* amorphous indium gallium zinc oxide with an atomic ratio of In:Ga:Zn = 1:3:6, O atom (bonded to 2 Ga and 1 Zn; 3.24 Å from the defect) at interstitial H (charge -1; as a hydroxyl; nearest metals Zn at 2.4 Å, In at 2.6 Å, Ga at 2.6 Å, Ga at 2.6 Å and Zn at 2.7 Å): HSE06 on r²SCAN geometries (remark: such values missed their lab check; a learned potential made the glass; metals trap two of the electrons, and in HSE06 such forms are almost never as stable as charge +1) C_Q(¹⁷O) 5.87 MHz
* amorphous ternary oxide containing gallium and zinc in a mole ratio of 1 to 2, O atom (bonded to 4 Zn; 3.02 Å from the defect) at interstitial H (charge -1; as H on metal; nearest metals Ga at 1.6 Å, Zn at 1.7 Å, Zn at 2.8 Å, Ga at 3.1 Å and Zn at 3.4 Å): r2SCAN (remark: such values missed their lab check; a learned potential made the glass; usually not the lowest form at this charge; includes a lasting rearrangement of the glass; the sign means little, as η is near 1) C_Q(¹⁷O) -1.90 MHz, quadrupolar asymmetry parameter η_Q 0.97
* amorphous indium gallium zinc oxide with an atomic ratio of In:Ga:Zn = 2:1:3, O atom (bonded to 1 In and 4 Zn; 3.39 Å from the defect) at interstitial H (charge -1; as a hydroxyl; nearest metals Zn at 2.3 Å, Zn at 2.3 Å, Zn at 2.5 Å, Zn at 2.6 Å and Zn at 2.8 Å): HSE06 on r²SCAN geometries (remark: such values missed their lab check; a learned potential made the glass; metals trap two of the electrons, and in HSE06 such forms are almost never as stable as charge +1; includes a lasting rearrangement of the glass) C_Q(¹⁷O) 3.45 MHz
* amorphous Ga-Zn oxide (Ga:Zn = 2:1), O atom (bonded to 2 Ga and 1 Zn; to 2 Ga and 2 Zn without the defect; 2.99 Å from the defect) at an O vacancy holding one H (charge +1; as H on metal; the missing O was bonded to 2 Ga and 2 Zn; nearest metals Ga at 1.7 Å, Ga at 2.2 Å, Zn at 2.5 Å, Zn at 2.5 Å and Zn at 2.9 Å): HSE06 on r²SCAN geometries (remark: such values missed their lab check; a learned potential made the glass) C_Q(¹⁷O) 3.30 MHz
* amorphous indium gallium zinc oxide with an atomic ratio of In:Ga:Zn = 10:1:1, O atom (bonded to 3 In and 1 Ga; 3.59 Å from the defect) at an O vacancy (charge +2; the missing O was bonded to 4 In; nearest metals In at 2.1 Å, In at 2.2 Å, In at 2.5 Å, In at 2.7 Å and In at 3.0 Å): r2SCAN (remark: such values missed their lab check; a learned potential made the glass; includes a lasting rearrangement of the glass) C_Q(¹⁷O) 3.23 MHz, quadrupolar asymmetry parameter η_Q 0.31
* amorphous ternary oxide containing gallium and zinc in a mole ratio of 5 to 1, O atom (bonded to 2 Ga; to 3 Ga without the defect; 3.70 Å from the defect) at interstitial H (charge -1; as a hydroxyl; nearest metals Ga at 2.4 Å, Ga at 2.5 Å, Ga at 2.5 Å, Ga at 2.6 Å and Zn at 2.6 Å): r2SCAN (remark: such values missed their lab check; a learned potential made the glass; metals trap two of the electrons; includes a lasting rearrangement of the glass) C_Q(¹⁷O) -6.43 MHz, quadrupolar asymmetry parameter η_Q 0.27
* amorphous ternary oxide containing indium and gallium in a mole ratio of 1 to 2, O atom (bonded to 3 In; 3.08 Å from the defect) at an O vacancy holding one H (charge +1; as H on metal; the missing O was bonded to 1 In and 2 Ga; nearest metals Ga at 1.7 Å, In at 2.2 Å, Ga at 2.4 Å, In at 3.2 Å and Ga at 3.6 Å): HSE06 on r²SCAN geometries (remark: such values missed their lab check; a learned potential made the glass) C_Q(¹⁷O) 4.23 MHz
* amorphous ternary oxide containing gallium and zinc in a mole ratio of 1 to 1, O atom (bonded to 2 Ga and 2 Zn at 1.89 to 2.07 Å), defect-free, quenched sample 3: LAK on r²SCAN geometries (remark: such values missed their lab check; a learned potential made the glass) C_Q(¹⁷O) 2.00 MHz
* amorphous ternary oxide containing indium and gallium in a mole ratio of 1 to 5, O atom (bonded to 3 Ga at 1.84 to 1.86 Å), defect-free, quenched sample 8: LAK on r²SCAN geometries (remark: such values missed their lab check; a learned potential made the glass) C_Q(¹⁷O) 5.49 MHz
* amorphous ternary oxide containing indium and zinc in a mole ratio of 1 to 2, O atom (bonded to 2 In and 3 Zn; 3.73 Å from the defect) at two interstitial H from a split H2 (charge 0; as one H on metal and a hydroxyl; the metals nearest to either H are Zn at 1.6 Å, Zn at 2.4 Å, Zn at 2.4 Å, Zn at 2.5 Å and In at 2.6 Å): LAK on r²SCAN geometries (remark: such values missed their lab check; a learned potential made the glass) C_Q(¹⁷O) -1.84 MHz
* amorphous indium gallium zinc oxide with an atomic ratio of In:Ga:Zn = 2:3:1, O atom (bonded to 1 In and 2 Zn at 1.92 to 2.02 Å), defect-free, quenched sample 4: r²SCAN with semicore states (remark: such values missed their lab check; a learned potential made the glass) C_Q(¹⁷O) 4.39 MHz
* reduced-density amorphous InGaZnO4 (ρ = 4.75 g cm⁻³), O atom (bonded to 2 In and 1 Zn; to 2 In, 1 Ga and 1 Zn without the defect; 2.49 Å from the defect) at an O vacancy (charge +2; the missing O was bonded to 1 In and 3 Zn; nearest metals Zn at 2.0 Å, Zn at 2.5 Å, In at 2.5 Å, Zn at 2.9 Å and Zn at 3.2 Å): HSE06 on r²SCAN geometries (remark: such values missed their lab check; a learned potential made the glass) C_Q(¹⁷O) 5.72 MHz
* amorphous ternary oxide containing indium and gallium in a mole ratio of 3 to 1, O atom (bonded to 1 In and 2 Ga; 3.34 Å from the defect) at an O vacancy (charge 0; the missing O was bonded to 3 In and 1 Ga; nearest metals In at 1.5 Å, In at 2.4 Å, Ga at 2.5 Å, In at 2.6 Å and In at 2.8 Å): HSE06 on r²SCAN geometries (remark: such values missed their lab check; a learned potential made the glass; it may ionize in a larger cell; includes a lasting rearrangement of the glass) C_Q(¹⁷O) 5.87 MHz
* amorphous indium gallium zinc oxide with an atomic ratio of In:Ga:Zn = 3:2:1, O atom (neighbours Ga at 1.93 Å (which has 4 O), In at 2.18 Å (6 O), In at 2.26 Å (4 O), In at 2.27 Å (6 O); 2.56 Å from the defect) at an O vacancy (charge 0; the missing O was bonded to 2 In and 1 Ga; nearest metals In at 1.5 Å, In at 1.8 Å, Ga at 2.2 Å, In at 3.6 Å and Ga at 3.7 Å): LAK on r²SCAN geometries (remark: such values missed their lab check; a learned potential made the glass; the structure isn't a minimum in HSE06) C_Q(¹⁷O) -3.46 MHz, quadrupolar asymmetry parameter η_Q 0.74
* amorphous indium gallium zinc oxide with an atomic ratio of In:Ga:Zn = 1:3:2, O atom (bonded to 1 In and 2 Ga; 3.55 Å from the defect) at interstitial H (charge +1; as a hydroxyl; nearest metals Zn at 2.2 Å, Zn at 2.4 Å, In at 2.6 Å, Zn at 2.6 Å and Ga at 2.9 Å): r2SCAN (remark: such values missed their lab check; a learned potential made the glass) C_Q(¹⁷O) 4.84 MHz, quadrupolar asymmetry parameter η_Q 0.19
* amorphous ternary oxide containing indium and zinc in a mole ratio of 5 to 1, O atom (bonded to 4 In; 3.75 Å from the defect) at an O vacancy with one H 3.4 Å away (charge -1; as H on metal; the missing O was bonded to 3 In and 1 Zn; the metals nearest to the vacant site are In at 1.7 Å, In at 2.0 Å, In at 2.4 Å, In at 2.5 Å and Zn at 3.7 Å): LAK on r²SCAN geometries (remark: such values missed their lab check; a learned potential made the glass; the structure isn't a minimum in HSE06; it may ionize in a larger cell; metals trap two of the electrons, and in HSE06 such forms are almost never as stable as charge +1) C_Q(¹⁷O) 2.31 MHz
* amorphous indium gallium zinc oxide with an atomic ratio of In:Ga:Zn = 1:4:1, O atom (bonded to 1 In and 3 Ga; 2.76 Å from the defect) at an O vacancy holding one H (charge +1; as H on metal; the missing O was bonded to 3 Ga and 1 Zn; nearest metals Ga at 1.8 Å, Ga at 2.0 Å, Ga at 2.4 Å, Zn at 2.6 Å and Ga at 3.6 Å): HSE06 on r²SCAN geometries (remark: such values missed their lab check; a learned potential made the glass) C_Q(¹⁷O) 3.68 MHz
* amorphous ternary oxide containing indium and gallium in a mole ratio of 2 to 1, O atom (bonded to 4 In at 2.11 to 2.44 Å), defect-free, quenched sample 8: LAK on r²SCAN geometries (remark: such values missed their lab check; a learned potential made the glass) C_Q(¹⁷O) 2.56 MHz
* amorphous indium gallium zinc oxide with an atomic ratio of In:Ga:Zn = 2:1:1, O atom (bonded to 2 In and 1 Ga; 3.04 Å from the defect) at an O vacancy holding one H (charge -1; as H on metal; the missing O was bonded to 1 In, 2 Ga and 1 Zn; nearest metals Ga at 1.6 Å, Ga at 1.6 Å, Zn at 2.1 Å, In at 2.1 Å and In at 3.7 Å): HSE06 on r²SCAN geometries (remark: such values missed their lab check; a learned potential made the glass; it may ionize in a larger cell; metals trap two of the electrons, and in HSE06 such forms are almost never as stable as charge +1) C_Q(¹⁷O) 4.33 MHz
* amorphous In-Ga-Zn oxide (In:Ga:Zn = 3:1:1), O atom (bonded to 1 In and 2 Zn at 1.96 to 2.01 Å), defect-free, quenched sample 7: r²SCAN with semicore states (remark: such values missed their lab check; a learned potential made the glass) C_Q(¹⁷O) 5.49 MHz
* amorphous ternary oxide containing indium and zinc in a mole ratio of 2 to 1, O atom (bonded to 3 In at 2.04 to 2.06 Å), defect-free, quenched sample 7: LAK on r²SCAN geometries (remark: such values missed their lab check; a learned potential made the glass) C_Q(¹⁷O) 4.46 MHz
* amorphous In-Zn oxide (In:Zn = 1:5), O atom (bonded to 4 Zn; 3.17 Å from the defect) at an O vacancy holding two H (charge +2; as one H on metal and a hydroxyl; the missing O was bonded to 4 Zn; nearest metals Zn at 1.9 Å, Zn at 2.0 Å, Zn at 2.2 Å, Zn at 2.4 Å and Zn at 2.7 Å): r2SCAN (remark: such values missed their lab check; a learned potential made the glass) C_Q(¹⁷O) 3.16 MHz, quadrupolar asymmetry parameter η_Q 0.66
* amorphous In-Zn oxide (In:Zn = 1:1), O atom (bonded to 4 Zn; to 3 Zn without the defect; 2.62 Å from the defect) at an O vacancy with one H 2.2 Å away (charge -1; as H on metal; the missing O was bonded to 2 In and 1 Zn; the metals nearest to the vacant site are Zn at 1.7 Å, In at 1.7 Å, In at 1.9 Å, Zn at 3.1 Å and Zn at 3.5 Å): HSE06 on r²SCAN geometries (remark: such values missed their lab check; a learned potential made the glass; it may ionize in a larger cell; metals trap two of the electrons, and in HSE06 such forms are almost never as stable as charge +1) C_Q(¹⁷O) 3.55 MHz
* amorphous Ga2O3, O atom (bonded to 3 Ga; 3.33 Å from the defect) at an O vacancy holding one H (charge +1; as H on metal; the missing O was bonded to 3 Ga; nearest metals Ga at 1.9 Å, Ga at 2.0 Å, Ga at 2.4 Å, Ga at 2.8 Å and Ga at 3.6 Å): r2SCAN (remark: such values missed their lab check; a learned potential made the glass) C_Q(¹⁷O) 6.24 MHz, quadrupolar asymmetry parameter η_Q 0.64
* amorphous In-Ga oxide (In:Ga = 1:1), O atom (bonded to 2 In and 1 Ga; 1.26 Å from the defect) at interstitial H (charge +1; as a hydroxyl; nearest metals Ga at 2.4 Å, Ga at 2.5 Å, In at 2.6 Å, In at 2.6 Å and In at 2.7 Å): LAK on r²SCAN geometries (remark: such values missed their lab check; a learned potential made the glass) C_Q(¹⁷O) 1.65 MHz
* amorphous indium gallium zinc oxide with an atomic ratio of In:Ga:Zn = 1:2:1, O atom (bonded to 1 In, 1 Ga and 1 Zn at 1.82 to 2.04 Å), defect-free, quenched sample 6: LAK on r²SCAN geometries (remark: such values missed their lab check; a learned potential made the glass) C_Q(¹⁷O) 5.26 MHz
* amorphous indium gallium zinc oxide with an atomic ratio of In:Ga:Zn = 3:1:2, O atom (bonded to 2 In and 1 Ga; 2.60 Å from the defect) at an O vacancy with one H 3.3 Å away (charge -1; as H on metal; the missing O was bonded to 3 In and 1 Zn; the metals nearest to the vacant site are In at 1.7 Å, In at 2.1 Å, In at 2.5 Å, In at 2.7 Å and Zn at 3.7 Å): r2SCAN (remark: such values missed their lab check; a learned potential made the glass; it may ionize in a larger cell; metals trap two of the electrons, and in HSE06 such forms are almost never as stable as charge +1) C_Q(¹⁷O) 5.09 MHz, quadrupolar asymmetry parameter η_Q 0.24